Computed values

r2SCAN on HSE06 geometries predicts that $\mathrm{Ti_{Hf}}$ in HfO$_2$ (hafnium(IV) oxide) (space group Pca2$_1$) (charge +2, spin 1, about C1 symmetry, nucleus: O with 2 Hf at 2.17 to 2.28 Å, 1 Ti at 2.25 Å and 1 O at 2.49 Å, with the most spin) (remark: a lower, rearranged state exists; the electron may be partly the host's own; in a test radical the isotropic part was over 25% off the all-electron value) has an isotropic ¹⁷O hyperfine constant A$_{iso}$ of -46.3 MHz and an anisotropic part b of the ¹⁷O hyperfine interaction (A∥ = a$_{iso}$ + 2b) of -57.3 MHz.